bare α-Al2O3 (0001) substrate, surface O atom (bonded to 2 Al, and to Si of the adsorbate; 0.2 Å above the adsorbate-free surface's top heavy atom; one of 2 alike) beside the adsorbed product of the step SiCl3* → SiCl2* + Cl* (earlier: Si2Cl6 dissociates at its bond to SiCl3; SiCl3 = trichlorosilyl), surface coverage 0.73 nm⁻²; r²SCAN on r²SCAN+rVV10 geometries (remark: the product may have lower forms); Bader charge of O (ground state): -1.65 e; Bader charge of O (with the core hole, counting its charge): -0.96 e; range of the initial-state O 1s shifts over the like atoms (highest less lowest): 0.21 eV
single hydrogen atom at an oxygen vacancy site in amorphous In-Ga-Sn oxide, cation ratio In:Ga:Sn = 1:1:1; DD-PBE0 (remark: a learned potential made the glass; not checked against measurements; in r2SCAN it would probably ionise first at some sites); standard deviation over sites of the lowest single-hop barrier (charge +1, from H on metal to a hydroxyl): 0.53 eV
hydrogen interstitial (H_i) in amorphous In-Ge oxide with In:Ge = 5:1; HSE06 (relaxed in HSE06) (remark: a learned potential made the glass; not checked against measurements; the RPA puts such levels lower in energy; some of its traps are shallow in r2SCAN, and may ionise in a larger cell); standard deviation over sites of the transition level (+1/-1): 0.18 eV; standard deviation over sites of the transition level (+1/-1, after any downhill hop at each charge): 0.18 eV
single Co adatom on Al(111) with Ag in a quarter of its top layer; transition-state theory on r²SCAN+rVV10 (remark: not checked against measurements; a lower site may have been missed; the adatom is metastable, as it's lower once it enters or rearranges the surface; functionals disagree on its spin; the added element's arrangement is assumed; the prefactor is assumed, and may be tenfold off); rate per path of exchange with a surface atom (25 °C): 49 s⁻¹; rate per path of exchange with a surface atom (100 °C): 7400 s⁻¹; rate per path of exchange with a surface atom (250 °C): 2.3e+06 s⁻¹; rate per path of exchange with a surface atom (400 °C): 5.4e+07 s⁻¹